Computed values

| Formula | Space group | System | Functional | Remark | Result |
|---|---|---|---|---|---|
| amorphous SiO2 surface with an OH density of 4.1 nm⁻² | - | reaction O-H* + HfCl4 → O-HfCl3* + HCl at a full inhibitor layer of 2,2,6,6-tetramethyl-3,5-heptanedione (enol) (bound by Hthd + OH* → C11H19O2* + H2O; 1.4 per nm²), 1.45 nm² supercell | r2SCAN+rVV10 | not checked against measurements; a higher saddle may lie on the way; an unconfirmed saddle; one patch of a glass that a learned potential made; the reference layer relaxed to a lower form; the slab has a lower form | saddle-point energy relative to the isolated reactants -0.41 eV; ETS − EIS, with the adsorbed state as initial state (IS) 0.62 eV; transition-state destabilization by the inhibitor (positive if raised), inhibited minus uninhibited surface at their respective best sites 0.32 eV |
| In-Ga-Zn oxide (amorphous, 1:1:4 metal atomic ratio) | - | O atom (neighbours Ga at 1.84 Å (which has 4 O), Zn at 1.99 Å (4 O), Zn at 2.02 Å (4 O)), undefected host, quenched structure no. 1, broadening width 1 eV, energies corrected to reproduce the experimental peak in ZnO | r2SCAN with a full core hole | not checked against measurements; a learned potential made the glass | O K-edge absorption intensity at the top of peak 1 of 4 (as a cross section) 1.04 Mb; σ_peak (O K-edge, 2nd of 4 peaks) 0.74 Mb; oxygen K-edge X-ray absorption cross section at peak 3 of 4 0.72 Mb; maximum cross-section of the 4th of 4 peaks in the O K-edge absorption spectrum 0.49 Mb |
| the product complex of the gas-phase ligand exchange SiH2Cl2 + Al(CH3)3 → SiHCl2CH3 + AlH(CH3)2 | - | singlet | ωB97X-D3(BJ) | - | d(Si–H) for the bond broken by the reaction 2.82 Å; Mayer bond order of the reaction's scissile Si–H bond 0.06; d(Al–C) for the bond broken by the reaction 3.79 Å; Mayer bond order of the reaction's scissile Al–C bond 0.00; Si–C separation for the bond created by the reaction 1.84 Å; Mayer bond order of the Si–C bond formed in the reaction 1.17 |
| amorphous Ga-Zn oxide (Ga:Zn = 5:1) | - | 11 non-hydroxyl O atoms (those within 4 Å of the defect) at interstitial H (charge +1; as a hydroxyl; nearest metals Ga at 2.3 Å, Ga at 2.4 Å, Ga at 2.5 Å, Ga at 2.5 Å and Ga at 3.1 Å) | DFT-r2SCAN | not checked against measurements; a learned potential made the glass; without the cell's charged background, about 0.2 eV higher per unit of positive charge | average initial-state O 1s core-level binding energy shift relative to the same atoms in the defect-free structure 0.03 eV |
| bare monoclinic HfO2(-111) | - | ordered monolayer of the thiol C11H24S (R-SH → RS* + H*, R = undecyl, H* on a surface anion) | BEEF-vdW on rev-vdW-DF2 geometries | not checked against measurements; a small difference, which magnifies errors; at one density or more, protons moved, so the layer isn't quite the equation's product | incremental reaction energy per added molecule (2.29 → 4.58 nm⁻², negative if exothermic) -0.7 eV |
| CH3CH(CH3)NC(CH3)O on Cu(111) | - | - | RPBE//rev-vdW-DF2 | the same calculation in rev-vdW-DF2 missed its lab check | formation energy ΔEf with respect to gaseous CH4, H2O, NH3 and H2 6.00 eV |
| amorphous MoO3 with 4.1 OH/nm² (model of the native oxide on Mo) | - | reaction O-H* + Mo(NMe2)4 → O-Mo(NMe2)3* + HNMe2 (Mo(NMe2)4 = tetrakis(dimethylamido)molybdenum), 1.46 nm² supercell | r2SCAN+rVV10 | a structure isn't fully relaxed; an unconfirmed saddle; one patch of a glass that a learned potential made | lower bound on the imaginary frequency of the transition state 243 1/cm; zero-point energy difference between the transition state and the separated reactants 0.11 eV |
| wurtzite BeO | P63mc | Ta on Be's site, with the pure elements as reservoirs | DFT-HSE06 | a hybrid suits this metal reservoir poorly; not checked against measurements | formation energy (EF = Eg/2) 7.85 eV; lowest-formation-energy charge state at midgap 1 e; E_f(q = +3, EF = E_VBM) -4.54 eV; E_f(q = +2, EF = E_VBM) -1.30 eV; E_f(q = +1, EF = E_VBM) 3.07 eV; E_f(q = 0, EF = E_VBM) 9.77 eV |
| gas-phase silyl group transfer between TiCl4 and SiH4 producing Ti(SiH3)Cl3 and HCl | - | - | transition-state theory with Eckart tunneling on r2SCAN-D4//ωB97X-D3(BJ) | not checked against measurements | log10(k∞/cm³ molecule⁻¹ s⁻¹) at 100 °C -38.1; log10(k∞/cm³ molecule⁻¹ s⁻¹) at 200 °C -32.7; log10(k∞/cm³ molecule⁻¹ s⁻¹) at 300 °C -29.1; log10(k∞/cm³ molecule⁻¹ s⁻¹) at 400 °C -26.5 |
| LaCl3(10-10) | - | reaction La(CO)* + CO(g) → La(CO)2* at a top La atom (originally bonded to 8 Cl), 1.96 nm² cell | r2SCAN+rVV10 | not checked against measurements; a state may be metastable | reaction energy of the ligand's uptake -0.10 eV |
| [Pd(NH3)(OH)(H2O)2]+ (solvent: water) | - | square planar, spin multiplicity 1 | ωB97M-V/SMD//B3LYP-D4 with 12 explicit outer waters | - | sum of IAO charges on the outer-shell water molecules 0.19 e |
| substitutional V at the Mo site in freestanding monolayer 2H-MoS2 under 4% biaxial tensile strain | - | - | DFT-HSE06 | such sites, shapes and spins missed their lab check | spin magnetic moment per supercell, charge state +1 0.0 μB; nearest-neighbour V–S distance in charge state +1 2.37 Å; spin magnetic moment per supercell, charge state 0 1 μB; nearest-neighbour V–S distance in charge state 0 2.40 Å; V Bader charge, charge state 0 1.50 e; spin magnetic moment per supercell, charge state -1 0.0 μB |
| defect complex of an oxygen vacancy and an added hydrogen atom near the a-HfO2/a-InGaZnO4 heterointerface | - | within non-crystalline HfO2, 1.1 Å from interface no. 1 | HISS | one site in one model; one charge is only metastable; the passivant doesn't stay bonded at the defect; a nearby site is lower; a lower state of another sort isn't counted; includes a wider rearrangement of the stack; its depth differs with its charge; the same calculation in HSE06 missed its lab check | (+3/+2) charge transition level above the a-InGaZnO4 VBM 6.16 eV |
| C14 Laves phase Os2Lu | - | - | DFT-PBEsol | not checked against measurements | total Fermi surface area, summed over both spins 30.0 Å⁻²; ⟨vF⟩ 3.51 ×10⁵ m/s; DOS at EF 1.01 states/(eV atom) |
| gas-phase EI fragmentation NBr2 + e⁻ → [NBr]⁺ + Br + 2e⁻ | - | - | r2SCAN-D4//ωB97X-D3(BJ) | not checked against measurements | thermodynamic threshold energy at 0 K 12.26 eV |
| In-Ga-Zn oxide (amorphous, 2:1:2 metal atomic ratio) | - | O atom (bonded to 2 In, 1 Ga and 1 Zn; 2.52 Å from the defect) at an O vacancy holding one H (charge +1; as H on metal; the missing O was bonded to 1 In, 1 Ga and 2 Zn; nearest metals Zn at 2.0 Å, Zn at 2.0 Å, Ga at 2.2 Å, In at 2.9 Å and Zn at 3.1 Å) | DFT-r2SCAN | such values missed their lab check; a learned potential made the glass; includes a lasting rearrangement of the glass | C_Q(¹⁷O) 2.86 MHz; quadrupolar asymmetry parameter ηQ 0.85 |
| wurtzite AlN alloyed with Ca and Ti at 8.33% and 8.33% of the cation sites, respectively | - | (0001) film, -2% epitaxial strain, one Al40Ca4Ti4N48 SQS supercell, single-domain state | DFT-PBEsol | not checked against measurements | 33 component of the piezoelectric stress tensor e 1.33 C/m2; 31 component of the piezoelectric stress tensor e -0.66 C/m2; 15 component of the piezoelectric stress tensor e -0.49 C/m2; piezoelectric modulus e31,f of a laterally clamped film -1.16 C/m2 |
| gaseous Ta(O)H | - | name: hydridooxotantalum | PBE0-D3(BJ)//ωB97X-D3(BJ) | the singlet is spin-contaminated, so the true gap may differ much; a ground state's spin is unsure | singlet–triplet electronic energy gap (ES − ET) 0.11 eV |
| FSG (SiOF) with 7 at.% F (modeled as Si36F8O68) | - | one Kr atom, single-cell bottleneck, center-to-nearest-atom distance 2.34 Å in the pristine glass, closest approach 2.87 Å between Kr and F | rev-vdW-DF2 on r2SCAN+rVV10 geometries | not checked against measurements; the glass is a bond-switching model | percolation barrier for permeation through the glass, measured from the free gas 0.64 eV; activation energy for diffusion, from the most stable site to the top of the easiest path through the glass 0.91 eV |
| N on O's site in amorphous InGaZnO4 | - | at an O site originally bonded to Ga at 1.89 Å, Zn at 2.07 Å, In at 2.13 Å, Zn at 2.15 Å | HSE06 (relaxed in HSE06) | a learned potential made the glass; not checked against measurements, and a related check on crystals missed; one site in one model | (1+/0) defect level below the bottom of the conduction band 0.66 eV; (0/1-) defect level below the bottom of the conduction band 0.64 eV; (1+/1-) defect level above the top of the valence band 1.87 eV; (1+/0) defect level above the top of the valence band 1.86 eV; (0/1-) defect level above the top of the valence band 1.88 eV |
| aqueous oxidation of the Ge-Ge bond of Ge(SiH3)2(OH)-GeH3 (a cluster model of SiGe) by HO2⁻ | - | concerted oxidation with 3 additional explicit waters, etchant concentration 1 mol L⁻¹ | LC-ωPBE-D3(BJ)/SMD//B3LYP-D4 | this method missed its lab check; ωB97M-V's barriers for Ge and SiGe are far above those from measured etch rates | Gibbs free energy of activation ΔG‡ at 25 °C for the greatest climb from the reactants or any previously reached minimum 105.7 kJ/mol; log10 of the pseudo-first-order Eyring rate constant per bond in s⁻¹ at 25 °C and 1 mol/L etchant -5.7 |
| nickel vacancy defect in the amorphous phase of Ni55W45 | - | averaged over the different sites | DFT-r2SCAN | not checked against measurements; a learned potential made the glass; sites were chosen for an easy hop of the host's atom | jump barrier of a neighbouring Ni atom into the vacant site 0.79 eV |
| GaAs | - | H_i, [defect] = 1×10²⁰ cm⁻³, q = +1, ignoring scattering from mobile carriers | HSE06 (partly with r2SCAN force constants) + T-matrix and Boltzmann transport | the same calculation in r2SCAN missed its lab check on dopants that give free carriers; the defect's scattering is probably a little low; from a small supercell, whose images affect the defect strongly; rough, as an atom is too loosely held to be harmonic | phonon thermal conductivity at 300 K including only the defect's force-constant perturbation and not its mass 28.5 W/(m·K) |
| adsorption structure of AlCl3 on bare, non-hydroxylated m-WO3(001) | - | coverage 0.92 × 10¹⁴ cm⁻², molecular state | RPBE-D3//r2SCAN+rVV10 | not checked against measurements | adsorption energy relative to ½ Al2Cl6 -0.80 eV |